| Crystal | Space group | System | Method | Remark | Energy of formation [eV/atom] |
|---|---|---|---|---|---|
| ScWPt2 | Amm2 | - | MACE-MPA-0 (machine-learned potential) | - | -0.6 |
| Li2TaNbO6 | R-3 | - | rSCAN | doubtful: it includes the strain energy of another functional's geometry | -2.9 |
| Y2Si3As4O3 | P-421m | - | DFT-PBE | - | -1.4 |
| Li2MgFeF7 | Ima2 | - | PBE+U | - | -3.2 |
| Au3Al2GaS6 | Cm | - | PET-OMat-S (machine-learned potential) | - | -0.4 |
| ScGa2AlO6 | R3 | - | MACE-MPA-0+D3(BJ) (machine-learned potential) | - | -2.8 |
| MnCoS | P-43m | - | DFT-PBEsol | - | 0.1 |
| BaPbRu2O6 | Imm2 | - | SCAN | doubtful: it includes the strain energy of another functional's geometry | -1.6 |
| RuGe | P63/mmc | starting from the wurtzite structure | PET-OMat-S (machine-learned potential) | - | 0.3 |
| Au2In | P63/mmc | - | SevenNet-0 (machine-learned potential) | - | -0.1 |
| PbSnBi2 | R3m | - | PBE+D3(BJ) | - | 0.2 |
| InGaV2O8 | P-3m1 | - | PBE+U | - | -2.2 |
| Ti2AlCu | P4mm | - | PET-OMat-S (machine-learned potential) | - | -0.2 |
| SnSi5C6 | P3m1 | - | PET-MAD-S 1.6 (machine-learned potential) | - | -0.1 |
| Li6CdCl8 | Fm-3m | - | DFT (LDA) | - | -1.9 |
| Al2AsSb | R3m | - | PET-OMat-S+D3(BJ) (machine-learned potential) | - | -0.2 |
| Ba2OTe | R-3m | - | DFT-PBE | - | -1.9 |
| LiAgPtSn | F-43m | - | DFT (LDA) | - | -0.5 |
| YSiGeNbSe8 | I-4m2 | - | DFT (LDA) | - | -0.6 |
| SnSiC2 | P3m1 | - | RPBE | doubtful: it includes the strain energy of another functional's geometry | 0.5 |
| TiMo2SnTe8 | C2/m | - | SevenNet-0 (machine-learned potential) | - | -0.4 |
| In2CuSn | P4/mmm | - | PET-OMat-S (machine-learned potential) | - | 0.1 |
| FePt6Si | P4/mmm | - | DFT-PBEsol | - | -0.3 |
| Cd2Zn3O5 | I-4m2 | - | DFT-r2SCAN | doubtful: it includes the strain energy of another functional's geometry | -1.4 |